DFT results

orthorhombic CBr3F in Pnma | rVV10 | lowest optical phonon at the zone centre (negative if imaginary): 16.47 cm⁻¹
Pt5Ni in P4/mmm, spins alternating (110) planes | DFT-LDA (remark: doubtful: it includes the strain energy of another functional's geometry) | energy relative to the ferromagnetic start: -38.06 meV per Ni atom
LiNbO3-type ZnSnO3, +3.6% strain applied along the [1-100] axis | DSH | calculated band gap: 3.85 eV; vs measured: unstrained ZnSnO3 (R3c): band gap = 3.4 eV
tetragonal Al3PAs2 in I-4m2, in the unit cell of Ga3PAs2 | r²SCAN | mean distance to the nearest neighbour: 2.413 Å | mean distance from the Al site to its 4 nearest neighbours: 2.422 Å
hexagonal InBi in P-6m2, +2% strain along [0001], no Poisson relaxation | rev-vdW-DF2 (remark: doubtful: the k-mesh, or the interpolation on it, may be too coarse) | density of states within about 0.2 eV of the Fermi level: 0.545 states/eV per atom
tetragonal Mg2CuAlSe4 in I-42m | PET-OMat-S (machine-learned potential) | volume: 24.5 Å³/atom
tetragonal SnPtS4 in P-4m2, +3% strain along [001], no Poisson relaxation | r2SCANh | calculated smallest direct gap: 2.387 eV
orthorhombic FeCoNi6B4 in Amm2, at p = 12 GPa | GGA-PBEsol | net moment: 0.18 μB/atom
monoclinic GeO2 in P2_1/c | HSE | calculated band gap: 5.40 eV; vs measured: GeO2 (amorphous): optical gap = 5.63 eV
monoclinic Fe10CoPd in C2/m, -2% strain applied along the [010] axis | PBEsol+DMFT | largest lasting moment of a d shell in the paramagnet: 2.341 μB | largest instantaneous moment of a d shell: 2.640 μB
PtAuF4 in C2/m | GGA-PBEsol (remark: without LO-TO splitting) | top optical phonon: 548 cm-1
rhombohedral In6AlSb7 in R3m, +2% strain applied along the [0001] axis | PBEsol+D3 | energy relative to the unstrained cell: 3.071 meV/atom | uniaxial stress, positive in tension: 1.470 GPa